Compound, Space group, Case, Method, Remark, Result
lutetium tantalate, P2/c, "Se replacing O (4-fold site), 1 out of 16", PBEsol, -, substitution energy 5.50 eV
GaAl3P3As, Cm, "neutral Cu in an interstitial position, 32-atom supercell, elemental reference states", PBEsol+D3(BJ), doubtful: it includes the strain energy of another functional's geometry, formation energy 1.67 eV
Hf2NbAl, Cmcm, "(010) surface, 14.8 Å film", r2SCAN, -, surface energy 2.19 J/m2
In6AlP6Sb, R3m, "neutral vacant P site (site 4 of 6), 42-site supercell", r2SCAN+D3(BJ)-ATM, -, calculated gap between filled and empty levels 0.000 eV
Tl2S2Te, Cmc21, -, PET-MAD-S 1.6 (machine-learned potential), -, formation energy -0.32 eV/atom
Y5InSe4, I4/m, "(110) slab, film thickness 12.9 Å", MS-B86bl, -, density of states within about 0.2 eV of the Fermi level 0.362 states/eV per atom
B2 PdAl, Pm-3m, "Pt substituting for Al, 1 in 16", HSE06, -, density of states within about 0.4 eV of the Fermi level 0.221 states/eV per atom
Hf3Ag, Pm-3n, -, HSE06, -, density of states within about 0.4 eV of the Fermi level 0.792 states/eV per atom
Pd3Bi2S2, I2_13, "neutral vacant Pd site, 28-site supercell", LDA, -, density of states within about 0.4 eV of the Fermi level 0.312 states/eV per atom
SrPtH4, Immm, "(001) slab, film thickness 14.0 Å", HSE06, -, calculated band gap 2.81 eV
Y4SiPTe2, P2/m, -, revTPSS, -, density of states within about 0.4 eV of the Fermi level 0.280 states/eV per atom
CsC2N5, C2/c, "(001) surface, 9.0 Å film", HSE12, -, calculated smallest direct gap 6.164 eV